Computed values

* Sr2ScPt3Ge4 (P-4m2): r2SCAN number of 3d electrons per scandium atom in filled states 1.8, occupied Sc 3d band centre relative to E$_{F}$ -1.68 eV, number of 5d electrons per platinum atom in filled states 9.0, occupied Pt 5d band centre relative to E$_{F}$ -3.58 eV, number of 4s electrons per germanium atom in filled states 1.5, occupied Ge 4s band centre relative to E$_{F}$ -8.60 eV
* Ca2GaF7 (Pnma): r2SCAN number of 4s electrons per gallium atom in filled states 0.4, occupied Ga 4s band center relative to the valence band maximum -4.78 eV, number of 4p electrons per gallium atom in filled states 0.5, occupied Ga 4p band center relative to the valence band maximum -2.86 eV, number of 2p electrons per fluorine atom in filled states 5.7, occupied F 2p band center relative to the valence band maximum -1.29 eV
* monoclinic Rb$_{3}$Y$_{2}$InS$_{6}$ (C2/m): r2SCAN+rVV10 number of 4p electrons per rubidium atom in filled states 6.0, occupied Rb 4p band center relative to the valence band maximum -10.12 eV, number of 4d electrons per yttrium atom in filled states 1.7, number of 5s electrons per indium atom in filled states 0.9, occupied In 5s band center relative to the valence band maximum -5.26 eV, number of 5p electrons per indium atom in filled states 1.5
* monoclinic RbTlCO$_{3}$ (C2/m): r2SCAN number of 4p electrons per rubidium atom in filled states 6.0, occupied Rb 4p band center relative to the valence band maximum -9.53 eV, number of 6s electrons per thallium atom in filled states 1.8, occupied Tl 6s band center relative to the valence band maximum -3.21 eV, number of 6p electrons per thallium atom in filled states 0.7, occupied Tl 6p band center relative to the valence band maximum -2.67 eV
* tetragonal Ag(BF$_{4}$)F (P4/n): r2SCAN number of 4d electrons per silver atom in filled states 9.3, occupied Ag 4d band center relative to the valence band maximum -1.89 eV, number of 2p electrons per boron atom in filled states 0.8, occupied B 2p band center relative to the valence band maximum -5.78 eV, number of 2p electrons per fluorine atom in filled states 5.6, occupied F 2p band center relative to the valence band maximum -3.40 eV
* monoclinic C$_{11}$H$_{10}$O$_{3}$ (P2$_{1}$): r2SCAN+rVV10 number of 2p electrons per carbon atom in filled states 2.7, occupied C 2p band center relative to the valence band maximum -4.86 eV, number of 1s electrons per hydrogen atom in filled states 0.7, occupied H 1s band center relative to the valence band maximum -5.54 eV, number of 2p electrons per oxygen atom in filled states 4.4, occupied O 2p band center relative to the valence band maximum -3.95 eV
* TiPd4In3 (P4/mmm): r2SCAN number of 3d electrons per titanium atom in filled states 2.6, occupied Ti 3d band centre relative to E$_{F}$ -2.11 eV, number of 4d electrons per palladium atom in filled states 9.3, occupied Pd 4d band centre relative to E$_{F}$ -3.43 eV, number of 5s electrons per indium atom in filled states 1.0, occupied In 5s band centre relative to E$_{F}$ -6.57 eV
* monoclinic Ag$_{5}$V$_{12}$O$_{32}$ (Cm): r2SCAN+U number of 4d electrons per silver atom in filled states 9.8, occupied Ag 4d band centre relative to E$_{F}$ -2.20 eV, number of 3d electrons per vanadium atom in filled states 2.9, occupied V 3d band centre relative to E$_{F}$ -5.04 eV, number of 2p electrons per oxygen atom in filled states 4.8, occupied O 2p band centre relative to E$_{F}$ -4.38 eV